AsSb$_{3}$Zr$_{5}$ (P6$_{3}$/mcm), structure optimized with r2SCAN | r2SCAN + spin-orbit coupling + Boltzmann transport with a constant relaxation time (remark: the same calculation in r2SCAN missed its lab check on Hall coefficients for a constant mean free path; a component's sign depends on the scattering that is assumed) | ordinary low-field Hall coefficient R$_{H}$ for B ∥ a at 295 K (negative for electrons) -7.96 ×10⁻¹⁰ m³/C | ordinary weak-field Hall coefficient at 295 K with the field along the c axis (negative for electron-like carriers) -5.12 ×10⁻¹⁰ m³/C | direction-averaged ordinary low-field Hall coefficient R$_{H}$ at 295 K (negative for electrons) -7.01 ×10⁻¹⁰ m³/C
NaTl-type CdLi, structure optimized with r2SCAN | HSE06 + Boltzmann transport with a constant relaxation time (remark: the same calculation in r2SCAN missed its lab check on Hall coefficients for a constant mean free path) | ordinary low-field Hall coefficient R$_{H}$ at 295 K (negative for electrons) 1.09 ×10⁻¹⁰ m³/C
IPdTe (P4$_{2}$/mmc), structure optimized with r2SCAN | LAK + Boltzmann transport with a constant relaxation time (remark: the same calculation in r2SCAN missed its lab check on Hall coefficients for a constant mean free path; without dispersion, so weakly bound layers or chains may lie too far apart; so anisotropic that a polycrystal's value can lie far from the mean; numerically unsure, as it hardly conducts in one direction) | ordinary low-field Hall coefficient R$_{H}$ for B ∥ a at 295 K (negative for electrons) -1.04 ×10⁻¹⁰ m³/C | ordinary weak-field Hall coefficient at 295 K with the field along the c axis (negative for electron-like carriers) -151 ×10⁻¹⁰ m³/C | direction-averaged ordinary low-field Hall coefficient R$_{H}$ at 295 K (negative for electrons) -50.9 ×10⁻¹⁰ m³/C
Ca$_{2}$Sn$_{6}$Zn$_{3}$ (Cmcm), relaxed using the r2SCAN functional, c the shortest axis and b the longest | HSE06 + Boltzmann transport with a constant mean free path (remark: the same calculation in r2SCAN missed its lab check; the mean Hall coefficient's sign depends on the scattering that is assumed) | ordinary low-field Hall coefficient R$_{H}$ for B ∥ a at 295 K (negative for electrons) 2.02 ×10⁻¹⁰ m³/C | low-field Hall coefficient R$_{0}$ for H ∥ b at T = 295 K -12.0 ×10⁻¹⁰ m³/C | ordinary weak-field Hall coefficient at 295 K with the field along the c axis (negative for electron-like carriers) -1.78 ×10⁻¹⁰ m³/C | direction-averaged ordinary low-field Hall coefficient R$_{H}$ at 295 K (negative for electrons) -3.93 ×10⁻¹⁰ m³/C
YRhGe (Pnma), r2SCAN structure, axes b < a < c | r2SCAN + spin-orbit coupling + Boltzmann transport with a constant relaxation time (remark: the same calculation in r2SCAN missed its lab check on Hall coefficients for a constant mean free path) | ordinary low-field Hall coefficient R$_{H}$ for B ∥ a at 295 K (negative for electrons) 2.77 ×10⁻¹⁰ m³/C | low-field Hall coefficient R$_{0}$ for H ∥ b at T = 295 K 2.49 ×10⁻¹⁰ m³/C | ordinary weak-field Hall coefficient at 295 K with the field along the c axis (negative for electron-like carriers) -2.89 ×10⁻¹⁰ m³/C | direction-averaged ordinary low-field Hall coefficient R$_{H}$ at 295 K (negative for electrons) 0.789 ×10⁻¹⁰ m³/C
BNbRu (Pmma), relaxed using the r2SCAN functional, b the shortest axis and a the longest | r2SCAN + Boltzmann transport with a constant mean free path (remark: this method missed its lab check; a component's sign depends on the scattering that is assumed; so anisotropic that a polycrystal's value can lie far from the mean) | ordinary low-field Hall coefficient R$_{H}$ for B ∥ a at 295 K (negative for electrons) -0.344 ×10⁻¹⁰ m³/C | low-field Hall coefficient R$_{0}$ for H ∥ b at T = 295 K -10.7 ×10⁻¹⁰ m³/C | ordinary weak-field Hall coefficient at 295 K with the field along the c axis (negative for electron-like carriers) -3.17 ×10⁻¹⁰ m³/C | direction-averaged ordinary low-field Hall coefficient R$_{H}$ at 295 K (negative for electrons) -4.74 ×10⁻¹⁰ m³/C
Nb$_{3}$Si (I-4), structure optimized with r2SCAN | HSE06 + Boltzmann transport with a constant mean free path (remark: the same calculation in r2SCAN missed its lab check; a component's sign depends on the scattering that is assumed) | ordinary low-field Hall coefficient R$_{H}$ for B ∥ a at 295 K (negative for electrons) -5.17 ×10⁻¹⁰ m³/C | ordinary weak-field Hall coefficient at 295 K with the field along the c axis (negative for electron-like carriers) 1.24 ×10⁻¹⁰ m³/C | direction-averaged ordinary low-field Hall coefficient R$_{H}$ at 295 K (negative for electrons) -3.03 ×10⁻¹⁰ m³/C
CaTl3 (Pm-3m), r2SCAN structure | LAK + Boltzmann transport with a constant mean free path (remark: the same calculation in r2SCAN missed its lab check) | ordinary low-field Hall coefficient R$_{H}$ at 295 K (negative for electrons) -1.30 ×10⁻¹⁰ m³/C